Computed values

* B2 HfRu, (110) surface plane, 11.4 Å film: revPBE (remark: doubtful: it includes the strain energy of another functional's geometry) surface energy per unit area 2.14 J/m2
* Pt2Pd3 [C2/m], (100) surface, 8.1 Å film: WC (remark: doubtful: it includes the strain energy of another functional's geometry) surface energy per unit area 2.05 J/m2
* MgZnO2 [R-3m], (11-20) surface, 9.1 Å film: PBE+D3(BJ) (remark: doubtful: it includes the strain energy of another functional's geometry) surface energy per unit area 2.15 J/m2
* rock-salt ZrN [#225], (001) surface plane, 20.5 Å film: DFT (PBEsol) surface energy per unit area 1.61 J/m2
* Pd2AgSn2 [#156], (11-20) surface plane, 4.4 Å film: DFT (PBE) (remark: doubtful: it includes the strain energy of another functional's geometry) surface energy per unit area 0.76 J/m2
* delta′-NbN, (11-20) surface plane, 7.5 Å film: PET-OMat-S (machine-learned potential) surface energy per unit area 2.26 J/m2
* orthorhombic PtSi, (001) surface plane, 6.0 Å film: DFT (PBE) surface energy per unit area 1.40 J/m2
* TiNbO4 [#65], (010) surface plane, 3.4 Å film: DFT (PBEsol) (remark: doubtful: it includes the strain energy of another functional's geometry) surface energy per unit area 1.08 J/m2
* NaCl-type SnSe, (110) surface plane, 6.3 Å film: DFT (PBE) (remark: doubtful: it includes the strain energy of another functional's geometry) surface energy per unit area 0.46 J/m2
* Al2PAs [#156], (11-20) surface plane, 5.9 Å film: PBE+D3(BJ) (remark: doubtful: it includes the strain energy of another functional's geometry) surface energy per unit area 0.99 J/m2
* HgSe [#154], (10-10) surface plane, 8.7 Å film: DFT (PBE) surface energy per unit area 0.38 J/m2
* Heusler Ni2MnSn [#225], (110) surface plane, 6.3 Å film: DFT (PBEsol) surface energy per unit area 1.52 J/m2
* GaAlS3 [#12], (001) surface plane, 20.6 Å film: DFT (PBE) surface energy per unit area 0.56 J/m2
* Na3Cu2F5 [#139], (110) surface plane, 4.8 Å film: DFT (PBEsol) surface energy per unit area 0.09 J/m2
* NiAs-type SnCu [P63/mmc], (10-10) surface, 14.3 Å film: r2SCAN meta-GGA surface energy per unit area 0.88 J/m2
* δ-WN, (11-20) surface plane, 7.2 Å film: r2SCAN+rVV10 (remark: doubtful: it includes the strain energy of another functional's geometry) surface energy per unit area 2.39 J/m2